Crystal & System & Method & Remark & dE_f/dε_∥ ((001) biaxial strain, tension positive, charge state +2, EF = E_VBM) [meV/%] & dE_f/dε (uniaxial stress ∥ [100], tensile ε > 0, q = +2, EF = E_VBM) [meV/%] \\
\hline
m-hafnium(IV) oxide & pair made of N at the O position and Sn at the Hf position, ground-state structure at each charge state q & HSE06 hybrid DFT & the supercell may bias an open shell's anisotropy; not checked against measurements & 3 & 28 \\